Q: What does r2SCAN meta-GGA give for KCu4Se3 (potassium copper selenide) (P4/mmm)?
A: The charge-current spin polarization Pj (majority spin positive) is 0.0 %.

Task: estimate the r2SCAN meta-GGA result for CaCu2 intermetallic (Imma).
Answer: charge-current spin polarization Pj (majority spin positive) 0.0 %, min. plasma freq. over all directions 4.58 eV, largest principal value of the plasma frequency tensor 5.62 eV, resistivity–MFP product 14.1 10⁻¹⁶ Ω m², ρ0λ along the optimal transport axis 11.4 10⁻¹⁶ Ω m² and resistivity scaling figure of merit ρ0 × λ (worst axis) 17.5 10⁻¹⁶ Ω m²

Task: estimate the r²SCAN+rVV10 result for Cs3Pt2Ge2Br (Cmcm).
Answer: charge-current spin polarization Pj (majority spin positive) 0.0 %, rms Fermi velocity 5.86 10⁵ m/s, min. plasma freq. over all directions 0.34 eV, resistivity–MFP product 53.3 10⁻¹⁶ Ω m², ρ0λ along the optimal transport axis 18.4 10⁻¹⁶ Ω m² and highest plasma frequency ωp in any direction 4.16 eV

Task: estimate the r2SCAN meta-GGA result for Zr5ZnSb3 (P63/mcm).
Answer: charge-current spin polarization Pj (majority spin positive) 0.0 %, min. plasma freq. over all directions 2.43 eV, largest principal value of the plasma frequency tensor 2.52 eV, resistivity–MFP product 30.1 10⁻¹⁶ Ω m², ρ0λ along the optimal transport axis 29.9 10⁻¹⁶ Ω m² and resistivity scaling figure of merit ρ0 × λ (worst axis) 30.5 10⁻¹⁶ Ω m²

Q: What does r2SCAN meta-GGA give for B19 MgCd?
A: The charge-current spin polarization Pj (majority spin positive) is 0.0 %.

Task: estimate the r²SCAN+rVV10 result for Ac3ZrSb3Te2 (P63/mcm).
Answer: charge-current spin polarization Pj (majority spin positive) 0.0 %, rms Fermi velocity 2.96 10⁵ m/s, min. plasma freq. over all directions 0.77 eV, resistivity–MFP product 221.4 10⁻¹⁶ Ω m², ρ0λ along the optimal transport axis 205.0 10⁻¹⁶ Ω m² and resistivity scaling figure of merit ρ0 × λ (worst axis) 263.6 10⁻¹⁶ Ω m²

Q: What does r2SCAN meta-GGA give for SrPdP (strontium palladium phosphide) (P63/mmc)?
A: The charge-current spin polarization Pj (majority spin positive) is 0.0 %, the min. plasma freq. over all directions is 0.82 eV, the largest principal value of the plasma frequency tensor is 5.93 eV, the resistivity–MFP product is 16.1 10⁻¹⁶ Ω m², the ρ0λ along the optimal transport axis is 10.9 10⁻¹⁶ Ω m² and the resistivity scaling figure of merit ρ0 × λ (worst axis) is 310.8 10⁻¹⁶ Ω m².

Task: estimate the r2SCAN meta-GGA result for RuIr3B (P3m1).
Answer: charge-current spin polarization Pj (majority spin positive) 0.0 %, min. plasma freq. over all directions 3.86 eV, largest principal value of the plasma frequency tensor 8.03 eV, resistivity–MFP product 6.4 10⁻¹⁶ Ω m², ρ0λ along the optimal transport axis 4.8 10⁻¹⁶ Ω m² and resistivity scaling figure of merit ρ0 × λ (worst axis) 17.6 10⁻¹⁶ Ω m²

Task: estimate the r2SCAN meta-GGA result for Ti2In5 (P4/mbm).
Answer: charge-current spin polarization Pj (majority spin positive) 0.0 %, min. plasma freq. over all directions 1.81 eV, largest principal value of the plasma frequency tensor 2.96 eV, resistivity–MFP product 36.0 10⁻¹⁶ Ω m², ρ0λ along the optimal transport axis 22.6 10⁻¹⁶ Ω m² and resistivity scaling figure of merit ρ0 × λ (worst axis) 51.0 10⁻¹⁶ Ω m²

Task: estimate the r²SCAN+rVV10 result for Nb3AsSe3 (P63/m).
Answer: charge-current spin polarization Pj (majority spin positive) 0.0 %, rms Fermi velocity 2.25 10⁵ m/s, min. plasma freq. over all directions 1.40 eV, resistivity–MFP product 36.1 10⁻¹⁶ Ω m², ρ0λ along the optimal transport axis 20.7 10⁻¹⁶ Ω m² and resistivity scaling figure of merit ρ0 × λ (worst axis) 57.4 10⁻¹⁶ Ω m²

Q: What does r²SCAN+rVV10 give for NiPtTe2 (nickel platinum telluride) (R3m)?
A: The charge-current spin polarization Pj (majority spin positive) is 0.0 %, the rms Fermi velocity is 7.43 10⁵ m/s, the min. plasma freq. over all directions is 4.47 eV, the resistivity–MFP product is 11.6 10⁻¹⁶ Ω m², the ρ0λ along the optimal transport axis is 9.8 10⁻¹⁶ Ω m² and the resistivity scaling figure of merit ρ0 × λ (worst axis) is 18.7 10⁻¹⁶ Ω m².

Task: estimate the r²SCAN+rVV10 result for LaNiSnH2 (lanthanum nickel tin hydride) (P63/mmc).
Answer: charge-current spin polarization Pj (majority spin positive) 0.0 %, rms Fermi velocity 5.03 10⁵ m/s, min. plasma freq. over all directions 3.25 eV, resistivity–MFP product 17.9 10⁻¹⁶ Ω m², ρ0λ along the optimal transport axis 12.4 10⁻¹⁶ Ω m² and resistivity scaling figure of merit ρ0 × λ (worst axis) 23.0 10⁻¹⁶ Ω m²

Q: What does r²SCAN+rVV10 give for KScI3 (P63/mmc)?
A: The charge-current spin polarization Pj (majority spin positive) is 0.0 %, the rms Fermi velocity is 3.35 10⁵ m/s, the min. plasma freq. over all directions is 0.80 eV, the resistivity–MFP product is 66.9 10⁻¹⁶ Ω m², the ρ0λ along the optimal transport axis is 32.0 10⁻¹⁶ Ω m² and the resistivity scaling figure of merit ρ0 × λ (worst axis) is 147.4 10⁻¹⁶ Ω m².

Q: What does r²SCAN+rVV10 give for Au3Cd5 intermetallic (I4/mcm)?
A: The charge-current spin polarization Pj (majority spin positive) is 0.0 %, the rms Fermi velocity is 11.91 10⁵ m/s, the min. plasma freq. over all directions is 5.13 eV, the resistivity–MFP product is 23.5 10⁻¹⁶ Ω m², the ρ0λ along the optimal transport axis is 21.9 10⁻¹⁶ Ω m² and the resistivity scaling figure of merit ρ0 × λ (worst axis) is 24.4 10⁻¹⁶ Ω m².

Task: estimate the r2SCAN meta-GGA result for cubic BiO2.
Answer: charge-current spin polarization Pj (majority spin positive) 0.0 %, min. plasma freq. over all directions 3.49 eV, largest principal value of the plasma frequency tensor 3.49 eV, resistivity–MFP product 12.8 10⁻¹⁶ Ω m², ρ0λ along the optimal transport axis 12.8 10⁻¹⁶ Ω m² and resistivity scaling figure of merit ρ0 × λ (worst axis) 12.8 10⁻¹⁶ Ω m²

Task: estimate the r2SCAN meta-GGA result for Th3In5 intermetallic (Cmcm).
Answer: charge-current spin polarization Pj (majority spin positive) 0.0 %, min. plasma freq. over all directions 2.27 eV, largest principal value of the plasma frequency tensor 2.89 eV, resistivity–MFP product 31.0 10⁻¹⁶ Ω m², ρ0λ along the optimal transport axis 23.9 10⁻¹⁶ Ω m² and resistivity scaling figure of merit ρ0 × λ (worst axis) 36.6 10⁻¹⁶ Ω m²